First-principles data

At the HSE06 hybrid DFT level, the (Nb_Hf–Sn_Hf) defect complex in monoclinic HfO2 (P21/c, monoclinic) (charge -2, spin 1/2, about C1 symmetry, nucleus: Hf with 7 O at 2.04 to 2.25 Å, 3.54 Å from the atom with the most spin) (remark: hardly checked against measurements for such a metal; the isotropic part lacks core polarization) shows a Hf-177 isotropic HFCC of 6.26 MHz and an axial part (A∥ − A_iso)/2 of the ¹⁷⁷Hf hyperfine tensor of 0.30 MHz. According to HSE06 hybrid DFT, the (La_Zr–v_O) defect complex in ordered Hf0.5Zr0.5O2 (Pc, monoclinic) (polar orthorhombic phase, Hf and Zr in alternate (001) planes, charge 0, spin 1/2, on the O site with 1 Hf and 2 Zr at a mean 2.11 Å, about C1 symmetry, nucleus: Hf with 6 O at 2.04 to 2.20 Å, with the most spin) (remark: the isotropic part lacks core polarization) has a Hf-177 isotropic HFCC of 149 MHz and an axial part (A∥ − A_iso)/2 of the ¹⁷⁷Hf hyperfine tensor of 11.5 MHz. According to PBEsol on HSE06 geometries, a Zn_Hf center in HfSiO4 (I41/amd, tetragonal) (charge -1, spin 1/2, about Cs symmetry, nucleus: Hf with 8 O at 2.08 to 2.30 Å, 2.16 Å from the atom with the most spin) (remark: this charge is never the stable one; the isotropic part lacks core polarization) has a Hf-177 isotropic HFCC of -10.5 MHz and an axial part (A∥ − A_iso)/2 of the ¹⁷⁷Hf hyperfine tensor of -0.48 MHz.